DFT results

Within HSE06, a complex of S incorporated on the O sublattice and C incorporated on the Si sublattice in alpha-quartz SiO2 (charge +1, spin 1/2, about C1 symmetry, nucleus: O with 2 Si at 1.61 Å, 3.29 Å from the atom with the most spin) is found to have a principal ¹⁷O hyperfine value (smallest in size) of -4.94 MHz, a principal ¹⁷O hyperfine value (middle in size) of -4.98 MHz, a principal ¹⁷O hyperfine value (largest in size) of -10.3 MHz and a core-polarization part of the isotropic ¹⁷O hyperfine coupling of 1.17 MHz.